Computed values

[r2SCAN+rVV10] cubic Ba4HfP4 in P-43n: E_hull = 0.0 meV atom⁻¹, cohesive energy per atom = 4.64 eV/atom, theoretical density = 4.79 g/cm³, heat of formation with spin-orbit effects included = -1.336 eV/atom
[r2SCAN+rVV10] BaRh2Bi2 in P21/m: stiffness coefficient c44 = 26.4 GPa, stiffness coefficient c55 = 31.3 GPa, stiffness coefficient c66 = 16.9 GPa, stiffness coefficient c15 = 2.1 GPa, stiffness coefficient c25 = -3.4 GPa, stiffness coefficient c35 = -1.6 GPa